non-crystalline InGaZnO4, O atom (bonded to 1 In, 1 Ga and 1 Zn; to 1 In, 2 Ga and 1 Zn without the defect; 3.63 Å from the defect) at interstitial H (charge +1; as a hydroxyl; nearest metals Zn at 2.5 Å, Ga at 2.5 Å, In at 2.6 Å, Zn at 2.6 Å and In at 2.9 Å); HSE06 on r2SCAN geometries (remark: such values missed their lab check; a learned potential made the glass; includes a lasting rearrangement of the glass); oxygen-17 quadrupolar coupling C_Q: -3.27 MHz
amorphous In-Ga-Zn oxide (In:Ga:Zn = 2:2:1), O atom (bonded to 3 In and 1 Ga; 2.94 Å from the defect) at interstitial H (charge -1; as a hydroxyl; nearest metals In at 2.6 Å, In at 2.8 Å, In at 2.9 Å, Ga at 3.0 Å and In at 3.1 Å); DFT (r2SCAN) (remark: such values missed their lab check; a learned potential made the glass; the structure isn't a minimum in HSE06; metals trap two of the electrons, and in HSE06 such forms are almost never as stable as charge +1; includes a lasting rearrangement of the glass); oxygen-17 quadrupolar coupling C_Q: 1.54 MHz; asymmetry parameter of the nuclear quadrupole interaction: 0.67
a-In–Ga–Zn–O with cation ratio In:Ga:Zn = 5:1:3, O atom (neighbours In at 2.13 Å (which has 5 O), Zn at 2.14 Å (5 O), In at 2.19 Å (6 O), In at 2.41 Å (6 O); 3.87 Å from the defect) at interstitial H (charge -1; as H on metal; nearest metals In at 2.0 Å, In at 2.1 Å, In at 2.3 Å, Zn at 2.8 Å and Ga at 3.4 Å); HSE06 on r2SCAN geometries (remark: such values missed their lab check; a learned potential made the glass; usually not the lowest form at this charge; the sign means little, as η is near 1); oxygen-17 quadrupolar coupling C_Q: -1.18 MHz; asymmetry parameter of the nuclear quadrupole interaction: 0.88
amorphous In-Ga-Zn oxide (In:Ga:Zn = 3:1:1), O atom (bonded to 3 In and 1 Zn; 2.54 Å from the defect) at an O vacancy holding two H (charge +2; as one H on metal and a hydroxyl; the missing O was bonded to 3 In; nearest metals In at 1.8 Å, In at 2.5 Å, In at 2.7 Å, Zn at 3.3 Å and In at 3.5 Å); DFT (r2SCAN) (remark: such values missed their lab check; a learned potential made the glass); oxygen-17 quadrupolar coupling C_Q: 4.23 MHz; asymmetry parameter of the nuclear quadrupole interaction: 0.35
amorphous In-Zn oxide (In:Zn = 1:3), O atom (bonded to 1 In and 3 Zn; 2.70 Å from the defect) at an O vacancy holding two H (charge +2; as one H on metal and a hydroxyl; the missing O was bonded to 3 In and 1 Zn; nearest metals Zn at 2.1 Å, In at 2.1 Å, In at 2.2 Å, In at 2.7 Å and Zn at 2.8 Å); HSE06 on r2SCAN geometries (remark: such values missed their lab check; a learned potential made the glass); oxygen-17 quadrupolar coupling C_Q: 2.73 MHz
a-In–Ga–Zn–O with cation ratio In:Ga:Zn = 1:3:2, O atom (bonded to 2 Ga and 1 Zn at 1.85 to 1.94 Å) (the higher in coupling of 2 such), sample 1, generated by quenching, no defect introduced; LAK on r2SCAN geometries (remark: such values missed their lab check; a learned potential made the glass); oxygen-17 quadrupolar coupling C_Q: 5.41 MHz
a-In–Ga–Zn–O with cation ratio In:Ga:Zn = 2:1:2, O atom (bonded to 2 In, 1 Ga and 1 Zn; 3.12 Å from the defect) at interstitial H (charge +1; as a hydroxyl; nearest metals In at 2.5 Å, Ga at 2.7 Å, In at 2.7 Å, In at 2.9 Å and Ga at 2.9 Å); HSE06 on r2SCAN geometries (remark: such values missed their lab check; a learned potential made the glass); oxygen-17 quadrupolar coupling C_Q: 1.07 MHz
amorphous In-Ga oxide (In:Ga = 1:1), O atom (bonded to 3 In and 1 Ga at 2.06 to 2.22 Å), defect-free, quenched sample 4; r2SCAN with semicore states (remark: such values missed their lab check; a learned potential made the glass); oxygen-17 quadrupolar coupling C_Q: 1.61 MHz